DFT results

monoclinic KNaZnO$_{2}$(001) surface [#15], 8.9 Å thick by LDA (remark: doubtful: it includes the strain energy of another functional's geometry) → surface energy γ 0.62 J m-2
orthorhombic Ba$_{2}$PbF$_{6}$(001) surface [#71], 6.4 Å thick by MACE-MPA-0 (machine-learned potential) → surface energy γ 0.60 J m-2
orthorhombic CaIr$_{2}$B$_{2}$(010) surface [#70], 9.2 Å thick by LDA (remark: doubtful: it includes the strain energy of another functional's geometry) → surface energy γ 2.25 J m-2
Ca4PtAu [C2/c], (001) surface, 10.9 Å film by GGA-PBEsol → surface energy γ 0.75 J m-2
tetragonal ScHfIr$_{2}$(110) surface [#123], 4.4 Å thick by PET-MAD-S 1.6 (machine-learned potential) → surface energy γ 1.94 J m-2
hexagonal BaRh$_{2}$In(10-10) surface [#194], 12.0 Å thick by optB88-vdW (remark: doubtful: it includes the strain energy of another functional's geometry) → surface energy γ 1.44 J m-2
orthorhombic RbKPt$_{2}$O$_{4}$(010) surface [#38], 11.8 Å thick by r²SCAN → surface energy γ 0.20 J m-2
orthorhombic NaCoF$_{3}$(100) surface [#62], 11.2 Å thick by HSE06 (remark: not the ground state) → surface energy γ 0.53 J m-2
hexagonal Ag$_{3}$CuIn$_{3}$(10-10) surface [#194], 14.4 Å thick by r2SCAN+D3(BJ)-ATM → surface energy γ 0.79 J m-2
tetragonal BaGa$_{2}$Ge$_{2}$(100) surface [#139], 17.8 Å thick by WC (remark: doubtful: it includes the strain energy of another functional's geometry) → surface energy γ 0.59 J m-2
rhombohedral Zn$_{6}$InGa$_{8}$(0001) surface [#148], 9.4 Å thick by PBEsol+D3 (remark: doubtful: it includes the strain energy of another functional's geometry) → surface energy γ 0.92 J m-2
cubic MgRuNiGa(110) surface [#216], 6.3 Å thick by optB86b-vdW (remark: doubtful: it includes the strain energy of another functional's geometry) → surface energy γ 1.84 J m-2
orthorhombic WPt$_{5}$(100) surface [#65], 7.8 Å thick by r²SCAN → surface energy γ 2.24 J m-2
MnP-type NiSi [Pnma], (001) surface, 13.8 Å film by PET-OMat-S (machine-learned potential) → surface energy γ 1.81 J m-2
tetragonal Nb$_{5}$Cr$_{4}$Fe(101) surface [#123], 9.0 Å thick by GGA-PBEsol (remark: doubtful) → surface energy γ 3.08 J m-2
tetragonal YSc$_{2}$ZrSb$_{2}$(100) surface [#107], 6.2 Å thick by LDA (remark: doubtful: it includes the strain energy of another functional's geometry) → surface energy γ 1.40 J m-2
tetragonal RuNiCuAl$_{2}$(110) surface [#107], 8.4 Å thick by r²SCAN → surface energy γ 1.99 J m-2
cubic CdO(111) surface [#223], 5.4 Å thick by HSE06 → surface energy γ 0.61 J m-2; vs experimental value: CdO (Fm-3m): mean surface energy = 0.5 J/m² (rough surface enthalpy from heat of dissolution of powder, heat of solution calorimetry)
cubic Mn$_{3}$Co(110) surface [#225], 7.9 Å thick by r²SCAN → surface energy γ 1.80 J m-2
tetragonal PtCu$_{8}$(001) surface [#139], 7.3 Å thick by r²SCAN → surface energy γ 1.77 J m-2
tetragonal CaAu$_{2}$In$_{2}$(100) surface [#139], 8.6 Å thick by PET-OMat-S (machine-learned potential) → surface energy γ 0.53 J m-2
ZrTaRu [I4mm], (100) surface, 11.1 Å film by r2SCAN+SOC (remark: doubtful: it includes the strain energy of another functional's geometry) → surface energy γ 2.74 J m-2
tetragonal Ti$_{2}$PdZn(100) surface [#139], 3.8 Å thick by GGA-PBEsol → surface energy γ 1.80 J m-2
RhTaO4 [P2/c], (001) surface, 7.7 Å film by MACE-MPA-0 (machine-learned potential) → surface energy γ 1.20 J m-2
monoclinic NiWO$_{4}$(110) surface, 10.6 Å thick by MACE-MPA-0 (machine-learned potential) (remark: not the ground state) → surface energy γ 0.91 J m-2
tetragonal WRu$_{2}$Zn(110) surface [#123], 6.5 Å thick by HISS (remark: doubtful: it includes the strain energy of another functional's geometry) → surface energy γ 2.96 J m-2
monoclinic CaAuGa(001) surface [#12], 10.7 Å thick by r2SCAN+SOC (remark: doubtful: it includes the strain energy of another functional's geometry) → surface energy γ 0.66 J m-2
wolframite-type GaTaO$_{4}$(010) surface, 5.6 Å thick by HSE06 (remark: doubtful: the cells may differ in a second way, such as a distortion that only some of them made, so their differences needn't come from the stated change) → surface energy γ 0.65 J m-2
tetragonal WCu$_{4}$Al$_{3}$(110) surface [#123], 9.7 Å thick by EAM (force field) → surface energy γ 1.57 J m-2
orthorhombic HfO$_{2}$(100) surface [#31], 8.5 Å thick by GGA-PBEsol → surface energy γ 1.93 J m-2
HfOsAs [P-62m], (10-10) surface, 16.9 Å film by HSE06 (remark: doubtful: it includes the strain energy of another functional's geometry) → surface energy γ 2.19 J m-2
rhombohedral Sc$_{2}$In$_{3}$N$_{5}$(11-20) surface [#160], 5.2 Å thick by r²SCAN → surface energy γ 1.64 J m-2